Computed values

We ran HSE03+SOC on a (110)-oriented CaMgLa2 surface [P4/mmm] (8.5 Å thick) (remark: doubtful: it includes the strain energy of another functional's geometry) and found that its surface energy is 0.70 J/m2.

When a Mg-for-In substitution in InGa2AlAs4 [P-42m] (sublattice concentration 1/4) is calculated with DFT-HSE06, the computed widest gap near the Fermi level is 1.316 eV and the computed gap between filled and empty levels is 0.000 eV.